- cubic gold (111)/monoclinic HZO (102) [ferroelectric hafnia (210)]: r²SCAN+rVV10 (remark: this method failed a lab check: work of separation) separation work 0.916 J/m2
- cubic niobium (110) contact on orthorhombic potassium peroxide (111), coincidence cell 3: r²SCAN+rVV10 with HSE06 band edges (remark: this method failed a lab check: a barrier's change between two metals on one substrate) n-type barrier height 3.30 eV, p-type barrier height 0.940 eV